r2SCAN+rVV10 run on AlN(0001) with a mixed termination of 75% Al–NH2 and 25% Al–NH3, after F replaces 6.0 × 10¹⁴ NH2 per cm², 1.00 nm² cell (remark: the polar slab has an unscreened field) finished: q_Al from Bader analysis before modification, averaged over surface Al that will bond to 1 added F = 2.50 e, mean net atomic charge (Bader) after modification, surface Al with 1 added F neighbors = 2.53 e, mean Al–N back-bond length before modification, for back bonds that stay intact, surface Al bonded to 1 of the added F = 1.898 Å, dbb(Al–N), mean over intact back bonds, after modification, surface Al bonded to 1 added F = 1.887 Å